MgV2O6(001) with an Ag(110) overlayer
functional: r2SCAN+rVV10
remark: this method failed a lab check: work of separation
work of separation: 0.679 J/m²

Zn2V2O7(110) with a Bi(0001) overlayer
functional: r2SCAN+rVV10
shortest distance across: 3.01 Å
interface dipole: -1.12 eV

P-3m1 PtS2(0001) on Pm-3m CsPbBr3(100)
functional: r2SCAN+rVV10
work of separation: 0.301 J/m²
shortest distance across: 3.30 Å
interface dipole: -0.0353 eV

V3SiC [Cmcm]
functional: r²SCAN
work of adhesion to Cu(001) by r2SCAN: 2.83 J/m²
energy of the interface with Cu(001) by r2SCAN: 1.97 J/m²
wetting ratio with Cu(001) by r2SCAN: 0.809